{"compound": "Zn5Cd2Te7", "space_group": "P1", "system": "Hg substitutional on Zn (Hg(Zn)) (site 2 of 5), on 1 of 10 sublattice sites", "method": "LDA", "calculated max. energy gap near EF [eV]": 0.709, "calculated gap between the highest occupied and lowest unoccupied levels [eV]": 0.709}